In experiments on CuS2 (pyrite, Pa-3), the band gap is 0 eV (a metal, no gap).
Q: What does r2SCAN+rVV10 give for CuS2 in P-421m?
A: The calculated energy band gap is 0.0 eV.

Task: estimate the r2SCAN result for cubic PtIrNb6 in Pm-3, no. 200.
Answer: calculated energy band gap 0.0 eV

Q: What does HSE06 give for monoclinic Nb2Mn4O13 in C2/m, no. 12?
A: The calculated energy band gap is 1.5 eV.

Task: estimate the r2SCAN+rVV10 result for orthorhombic TiRb2O3 in Cmcm, no. 63.
Answer: calculated energy band gap 4.0 eV

Q: What does r2SCAN+U give for monoclinic ReMnI2Cl4 in C2, no. 5?
A: The calculated energy band gap is 1.6 eV.

Task: estimate the HSE06 result for hexagonal ZnBaOTe in P63mc, no. 186.
Answer: calculated energy band gap 2.9 eV

Task: estimate the HSE06+D3 result for tetragonal NbTaOs2K4O12 in I41/amd, no. 141.
Answer: calculated energy band gap 1.6 eV

Task: estimate the HSE06+D3 result for orthorhombic AuBiSCl2 in Cmcm, no. 63 (no spin).
Answer: calculated energy band gap 2.3 eV